compound  symmetry  case  functional  remark  result
diamond cubic silicon  Fd-3m  Re_i, charge 0, spin 1/2, about D2 symmetry, nucleus: Si with 4 Si at 2.36 Å, 6.08 Å from the atom with the most spin, mean of 8 alike  PBEsol on HSE06 geometries  not a gapped ground state in this method; sensitive to the k-mesh  net spin within the atom's Voronoi cell 0.006 electrons
alpha-quartz silica  -  F_i, charge 0, spin 1/2, about C1 symmetry, nucleus: Si with 4 O at 1.60 to 1.68 Å, 1.68 Å from the atom with the most spin  HSE06  -  net spin within the atom's Voronoi cell -0.004 electrons; l = 0 projected spin population in the atom's PAW sphere -0.004 electrons; spin-up minus spin-down p occupation in the atom's PAW sphere -0.007 electrons; d-orbital spin population in the atom's PAW sphere 0.001 electrons
monoclinic HfO2  P21/c  Y on Hf's site next to a vacancy of O, charge 0, spin 1/2, on the O site with 3 Hf at a mean 2.08 Å, about C1 symmetry, nucleus: Hf with 6 O at 2.04 to 2.23 Å, 3.45 Å from the atom with the most spin  r²SCAN on HSE06 geometries  -  net spin within the atom's Voronoi cell 0.206 electrons
4H-silicon carbide  -  Si_i, 4H polytype, charge +3, spin 1/2, about C3v symmetry, nucleus: Si with 4 C at 1.83 to 2.06 Å and 1 Si at 2.36 Å, 2.36 Å from the atom with the most spin, mean of 3 alike  DD-PBE0 on HSE06 geometries  this charge is never the stable one  net spin within the atom's Voronoi cell 0.039 electrons
beta-silicon nitride  -  Fe_Si, charge -1, spin 5/2, about Cs symmetry, nucleus: Si with 4 N at 1.68 to 1.74 Å, 3.07 Å from the atom with the most spin  PBEsol on HSE06 geometries  -  net spin within the atom's Voronoi cell 0.019 electrons